DFT results

WMoS3Se (space group P3m1), at 4 GPa
functional: r²SCAN+D3(BJ)
ΔV/V: -6.148 %